DFT results

rev-vdW-DF2 gives MeCpH adsorbed on Sc/Si-terminated ScSi(010) (axes c < a < b) (MeCpH: 1-methylcyclopentadiene) a shortest C–Sc bond length between adsorbate and surface of 2.40 Å and a longest C-C bond length in the adsorbate of 1.53 Å.